formula	symmetry	system	functional	remark	result
Ba4ScNb3O12	Im-3m	neutral Ba vacancy, 40-atom cell	PBEsol+DMFT	-	largest paramagnetic-state d-shell local moment at long times 0.188 Bohr magnetons; largest instantaneous d-shell magnetic moment 1.398 Bohr magnetons
Ru4Co	-	(0001) film, about 11 Å thick ({111} on the underlying cubic axes), with Fe for the outermost Ru	PBEsol+DMFT	-	largest paramagnetic-state d-shell local moment at long times 2.099 Bohr magnetons; largest instantaneous d-shell magnetic moment 2.583 Bohr magnetons
Pt₂Ni(001) slab	I4/mmm	5.5 Å thick film	PBEsol+DMFT	-	largest paramagnetic-state d-shell local moment at long times 0.461 Bohr magnetons; largest instantaneous d-shell magnetic moment 1.092 Bohr magnetons; ratio of the quasiparticle effective mass to the band mass 1.449
Nb₂Se	P4/nmm	-	PBEsol+DMFT	-	largest paramagnetic-state d-shell local moment at long times 0.110 Bohr magnetons; largest instantaneous d-shell magnetic moment 1.728 Bohr magnetons; ratio of the quasiparticle effective mass to the band mass 1.109
La3TiAlS7	P63	-	PBEsol+DMFT	-	largest paramagnetic-state d-shell local moment at long times 1.454 Bohr magnetons; largest instantaneous d-shell magnetic moment 1.900 Bohr magnetons
VAu3	P63/mmc	(0001) surface, 9.2 Å film	PBEsol+DMFT	not the ground state	largest paramagnetic-state d-shell local moment at long times 3.301 Bohr magnetons; largest instantaneous d-shell magnetic moment 3.461 Bohr magnetons
NaBa₂RuO₆(110) slab	Fm3̄m	11.6 Å thick film	PBEsol+DMFT	-	largest paramagnetic-state d-shell local moment at long times 0.879 Bohr magnetons; largest instantaneous d-shell magnetic moment 1.829 Bohr magnetons; ratio of the quasiparticle effective mass to the band mass 1.476
V₅S₄	I4/m	-	PBEsol+DMFT	-	largest paramagnetic-state d-shell local moment at long times 0.237 Bohr magnetons; largest instantaneous d-shell magnetic moment 1.858 Bohr magnetons
Nb₂MoVS₈	P6̄m2	point defect Sb_{S} (site 1 of 4), doped with 3.12% antimony	PBEsol+DMFT	-	largest paramagnetic-state d-shell local moment at long times 0.544 Bohr magnetons; largest instantaneous d-shell magnetic moment 1.829 Bohr magnetons
BaFe₂P₂O₈	R3̄	point defect Sb_{P}, 1-in-8 replacement	PBEsol+DMFT	-	largest paramagnetic-state d-shell local moment at long times 3.855 Bohr magnetons; largest instantaneous d-shell magnetic moment 3.875 Bohr magnetons
TiTaW₂	Imm2	-	PBEsol+DMFT	-	largest paramagnetic-state d-shell local moment at long times 0.123 Bohr magnetons; largest instantaneous d-shell magnetic moment 1.589 Bohr magnetons; ratio of the quasiparticle effective mass to the band mass 1.047
AgCr₄AlS₈	F4̄3m	point defect V_{Cr}⁰, 28-atom host supercell	PBEsol+DMFT	not the ground state	largest paramagnetic-state d-shell local moment at long times 3.118 Bohr magnetons; largest instantaneous d-shell magnetic moment 3.331 Bohr magnetons
V₂Fe₃NiZn₆	I4mm	-	PBEsol+DMFT	-	largest paramagnetic-state d-shell local moment at long times 2.133 Bohr magnetons; largest instantaneous d-shell magnetic moment 2.454 Bohr magnetons
tetragonal InTe	I4/mcm	V substituting for In (4-fold site), 1 in 16	PBEsol+DMFT	-	largest paramagnetic-state d-shell local moment at long times 2.404 Bohr magnetons; largest instantaneous d-shell magnetic moment 2.721 Bohr magnetons
Ta7Nb7V7C13P	R3	-	PBEsol+DMFT	-	largest paramagnetic-state d-shell local moment at long times 0.223 Bohr magnetons; largest instantaneous d-shell magnetic moment 1.772 Bohr magnetons
chalcopyrite zinc tin arsenide	-	point defect Mn_{Sn}, 1-in-10 replacement	PBEsol+DMFT	-	largest paramagnetic-state d-shell local moment at long times 3.877 Bohr magnetons; largest instantaneous d-shell magnetic moment 4.047 Bohr magnetons
Fe₅Al₄Si(101) slab	P4/mmm	5.5 Å thick film	PBEsol+DMFT	-	largest paramagnetic-state d-shell local moment at long times 2.483 Bohr magnetons; largest instantaneous d-shell magnetic moment 2.701 Bohr magnetons
Mg₂Mn₂Te₃Se	Fmm2	-	PBEsol+DMFT	not the ground state	largest paramagnetic-state d-shell local moment at long times 4.802 Bohr magnetons; largest instantaneous d-shell magnetic moment 4.822 Bohr magnetons
TiFeH	Pmma	-	PBEsol+DMFT	-	largest paramagnetic-state d-shell local moment at long times 0.315 Bohr magnetons; largest instantaneous d-shell magnetic moment 1.712 Bohr magnetons; ratio of the quasiparticle effective mass to the band mass 1.424
Mn4GaAl3	Pmmm	neutral Mn vacancy (next to 8 Al and 4 Mn), 32-atom cell	PBEsol+DMFT	-	largest paramagnetic-state d-shell local moment at long times 2.740 Bohr magnetons; largest instantaneous d-shell magnetic moment 3.098 Bohr magnetons
WVO₄	Pmn2₁	-	PBEsol+DMFT	-	largest paramagnetic-state d-shell local moment at long times 1.828 Bohr magnetons; largest instantaneous d-shell magnetic moment 2.174 Bohr magnetons
Rb₂CrCl₄ (rubidium tetrachlorochromate(II))	I4/mmm	-	PBEsol+DMFT	-	largest paramagnetic-state d-shell local moment at long times 3.924 Bohr magnetons; largest instantaneous d-shell magnetic moment 3.977 Bohr magnetons
Ru3Rh4Co7	P3m1	Cu substituting for Rh (site 4 of 4), 25% Cu	PBEsol+DMFT	-	largest paramagnetic-state d-shell local moment at long times 0.990 Bohr magnetons; largest instantaneous d-shell magnetic moment 1.712 Bohr magnetons
gupeiite (triiron silicide)	-	point defect Bi_{Fe} (next to 8 Fe), 1-in-24 replacement	PBEsol+DMFT	-	largest paramagnetic-state d-shell local moment at long times 2.413 Bohr magnetons; largest instantaneous d-shell magnetic moment 2.658 Bohr magnetons